First-principles data

sp²-bonded amorphous phase of BN, reaction B-N + HBr → B-Br + H-N of one molecule with one B-N bond, in the pre-reaction complex at one representative 1.48 Å B–N bond, attacked B coordinated by 3 N, leaving N by 3 B at 105° and 108° to that bond by r2SCAN+rVV10 (remark: the glass is a bond-switching model) → distance of the departing nitrogen atom from the attacked boron atom 1.48 angstrom, B(attacked)–Br(molecule) distance 3.77 angstrom, separation between the incoming molecule's Br and the transferred H 1.45 angstrom, r(leaving N···transferred H) 4.53 angstrom